Simulation summary

Task: estimate the B1WC result for CuAg3Cd2Sn2Se8 [C2] (remark: doubtful: it includes the strain energy of another functional's geometry).
Answer: ΔE_mix vs. I-42m Cu2CdSnSe4 and I-42m Ag2CdSnSe4 2.880 meV atom⁻¹